Simulation summary

Formula, System, Functional, Remark, d(P–O) between the attacked P and the double bond's O [angstrom], r(P_attacked–H_mol) for the molecule's attacking atom [angstrom], d(H_attacking–H_transferred) [angstrom], Distance between the O of the double bond and the transferred H [angstrom]
B- and P-doped silica glass with B:P:Si = 3:2:14 (simulated as Si28B6P4O75), "reaction P=O + H2 → P(H)-OH of one molecule with one P=O bond, at one 1.46 Å bond picked as typical, with the attacked P bonded to 4 O, and the double bond's O to 1 P, with the molecule beside it, before it reacts", r2SCAN+rVV10, the glass is a bond-switching model, 1.46, 3.24, 0.75, 2.83